First-principles data

We ran DFT-HSE06 on Zn-site Cu (Cu_Zn) in wurtzite zinc monoxide (charge 0, spin 1/2, about Cs symmetry, nucleus: Zn with 4 O at 1.97 to 1.98 Å, 3.22 Å from the atom with the most spin, mean of 2 alike) (remark: its structure isn't quite that of the measured centre; the isotropic part lacks core polarization) and found that its principal component of A(⁶⁷Zn) with the smallest absolute value is 0.14 MHz, its intermediate-magnitude principal value of the ⁶⁷Zn hyperfine tensor is 0.47 MHz and its ⁶⁷Zn principal hyperfine coupling constant (largest in magnitude) is 1.29 MHz.